compound  space group  functional  E<sub>form</sub> [eV per atom]
monoclinic NaP<sub>2</sub>TeO<sub>8</sub>  C2/m  DFT (r2SCAN)  -1.88
(C4H6O4)(CH4N2S)2  P-1  r2SCAN+rVV10  -0.42